DFT results

r²SCAN gives the LuB2/GaP(110) metal-semiconductor junction an interface energy of 1.09 J/m².

r²SCAN predicts that the PtSi/Si(001) metal-semiconductor junction, with La segregation has an interface energy of 0.30 J/m².

r²SCAN predicts that the LaIr5/O-terminated diamond(001) metal-semiconductor junction has an interface energy of -1.69 J/m².

r²SCAN gives the Pd2Ga/AlN(0001) metal-semiconductor junction an interface energy of 2.14 J/m².

r²SCAN predicts that TaSi2 on Si(001), with segregated Pt has an interface energy of 1.18 J/m².

r²SCAN predicts that the Er3Si5/GaAs(110) metal-semiconductor junction has an interface energy of 0.04 J/m².

r²SCAN gives the Mo3Si/H-terminated diamond(001) metal-semiconductor junction an interface energy of 2.51 J/m².

r²SCAN predicts that the NiSi2/Si(111) metal-semiconductor junction, with B segregation has an interface energy of 0.68 J/m².